First-principles data

With DFT (r2SCAN), we obtain for a substitutional In impurity at the vanadium site (In(V)) (site 1 of 2) in V4GaSiN2 [P-6m2] (on 1 of 16 sublattice sites) an a-axis lattice constant of 2.927 Å, a length of lattice vector c of 12.56 Å, a mean dopant–neighbour distance over the 3 closest atoms of 2.381 Å and an atomic volume change ΔΩ/Ω0 of 3.182 %.

Calculations on a substitutional S impurity at the N site (S(N)) (site 3 of 4) in Hf5Zr2C3N4 [Cm] (on 1 of 12 sublattice sites) with DFT (r2SCAN) yield an a-axis lattice constant of 5.664 Å, a unit-cell edge length b of 3.271 Å, a length of lattice vector c of 18.85 Å, a mean dopant–neighbour distance over the 6 closest atoms of 2.521 Å and an atomic volume change ΔΩ/Ω0 of 2.267 %.